Simulation summary

DD-PBE0 on HSE06 geometries run on wurtzite GaN in P63mc, Sc on Ga's site next to a vacancy of N, charge -1, spin 1, about Cs symmetry (remark: the ground state is unsure) finished: net spin on all the Ga atoms = 0.93 electrons, net spin on all the N atoms = 0.59 electrons, net spin on all the Sc atoms = 0.48 electrons
DD-PBE0 on HSE06 geometries run on beta-Ga2O3 in C2/m, Li on Ga's site next to interstitial Li, charge 0, spin 1/2, on the Ga site with 4 O at a mean 1.84 Å, about C1 symmetry (remark: a lower, rearranged state exists) finished: net spin on all the Ga atoms = -0.02 electrons, net spin on all the Li atoms = 0.00 electrons, net spin on all the O atoms = 1.02 electrons